Computed values

formula; symmetry; case; theory; remark; result
monoclinic Mo1 Si4 W1; C2/m; (100) facet, film 7.8 angstroms in thickness; PBEsol; -; density of states within about 0.2 eV of the Fermi level 0.498 states/eV per atom
4H-Ag; P63/mmc; -; r2SCAN; -; "density of states within about 0.2 eV of the Fermi level 0.266 states/eV per atom; mean Fermi velocity 14.32 10⁵ m/s"
L10 NiFe; P4/mmm; (110) facet, film 5.2 angstroms in thickness; LDA; -; "density of states within about 0.2 eV of the Fermi level 1.032 states/eV per atom; spin polarisation near the Fermi level -47.87 %; largest spin moment on one atom 2.864 μB"
tetragonal Ru2 Ta1 Ti1; P4/mmm; (110) facet, film 4.3 angstroms in thickness; rev-vdW-DF2; -; density of states within about 0.2 eV of the Fermi level 0.829 states/eV per atom
Al3 Li1; -; (100)-oriented slab, approximately 10 Å thick, with In on the outermost Al sites; PW91; -; density of states within about 0.2 eV of the Fermi level 0.366 states/eV per atom
SrGa4; I4/mmm; (100) surface, 4.4 Å film; PBEsol; doubtful; density of states within about 0.2 eV of the Fermi level 0.576 states/eV per atom
Bi2 Ca1; -; (001)-oriented slab, approximately 9 Å thick, with Ba on the outermost Ca sites; vdW-DF-cx; doubtful; density of states within about 0.2 eV of the Fermi level 0.447 states/eV per atom
rhombohedral As1 Ce2 N1; R-3m; -; r2SCAN; doubtful; density of states within about 0.2 eV of the Fermi level 1.190 states/eV per atom
tetragonal La2 Sb1; I4/mmm; (100) facet, film 4.6 angstroms in thickness; PBE; -; density of states within about 0.2 eV of the Fermi level 1.663 states/eV per atom
B19 MoIr; Pmma; (001) facet, film 4.8 angstroms in thickness; PBEsol; -; density of states within about 0.2 eV of the Fermi level 1.099 states/eV per atom
1T-TaS2; P-3m1; sheet, 2 layers; PBE+D3(BJ); -; density of states within about 0.2 eV of the Fermi level 0.487 states/eV per atom
orthorhombic Nb2 O8 Ta1 W1; Cmm2; (010) facet, film 3.5 angstroms in thickness; PBEsol; doubtful; density of states within about 0.2 eV of the Fermi level 0.413 states/eV per atom
Ru; -; (0001) film, about 9 Å thick, with Mo for the outermost Ru; PBEsol; -; density of states within about 0.2 eV of the Fermi level 0.889 states/eV per atom
HfSnSe4; P2/m; sheet, 1 layer; RPBE; doubtful: the average over energy may be far from the value at the Fermi level itself, and can even change the other way; density of states within about 0.2 eV of the Fermi level 0.196 states/eV per atom
Si1 Ti1; -; (100)-oriented slab, approximately 7 Å thick, with Nb on the outermost Ti sites; optB86b-vdW; -; density of states within about 0.2 eV of the Fermi level 0.662 states/eV per atom
AuInSn; I4mm; (110) surface, 11.6 Å film; PBE; -; density of states within about 0.2 eV of the Fermi level 0.416 states/eV per atom